First-principles data

a-InGaZnO$_4$ (cooling rate 3 K/ps), O atom (bonded to 3 In and 1 Zn at 1.97 to 2.29 Å), quenched structure 1, no defects by r2SCAN (remark: such values missed their lab check; a learned potential made the glass) → ¹⁷O C_Q 1.62 MHz, η (EFG) 0.73